First-principles data

Calculations on a-Zr₀.₆₁Al₀.₃₉O₀.₈₂₉N₀.₆₅₁ with r2SCAN+rVV10 (remark: a learned potential made the glass) yield a density of 4.769 g/cm³, a Young's modulus of 145.733 GPa, a mean coordination of the cations of 5.254, a mean bond length of 2.054 Å and a formation energy of -2.568 eV/atom.
Calculations on a-Ge₃₈Te₆₂ (at.%) with r2SCAN+rVV10 (remark: a learned potential made the glass) yield a density of 5.413 g/cm³, a Young's modulus of 22.174 GPa, a mean coordination of 2.755, a mean bond length of 2.692 Å and a formation energy of 0.059 eV/atom.